Calculated properties

Calculations on the reaction O-H* + SiH3(NEt2) → O-SiH3* + HNEt2 (first ligand exchange) on amorphous SiO2 with 4.1 OH per nm² (1.45 nm² cell) with transition-state theory on ωB97M-V//r²SCAN+rVV10 with a CCSD(T) cluster correction (remark: r2SCAN+rVV10 missed its lab check on barriers; one patch of a glass that a learned potential made; the products lie above the transition state) yield a log10 of the rate constant in s⁻¹ from an intermediate at 100 °C of 8.6, a log10 of the rate constant in s⁻¹ from an intermediate at 200 °C of 9.3, a log10 of the rate constant in s⁻¹ from an intermediate at 300 °C of 9.8 and a log10 of the rate constant in s⁻¹ from an intermediate at 400 °C of 10.1. Calculations on the etch step (*Si)2SiBr2 → the surface without it + SiBr2(g) (SiBr2 leaving; once the site has reacted with 1 HBr) on Si(111) with one Br on each top Si atom (1.15 nm² surface cell) with transition-state theory on rev-vdW-DF2//r²SCAN+rVV10 (remark: r2SCAN+rVV10 missed its lab check on barriers; includes the strain of a crowded layer; other bonds change too) yield a log10 of the rate constant for crossing the barrier (in s⁻¹) at 25 °C of 3.7, a log10 of the rate constant for crossing the barrier (in s⁻¹) at 250 °C of 8.0 and a log10 of the rate constant for crossing the barrier (in s⁻¹) at 600 °C of 10.3.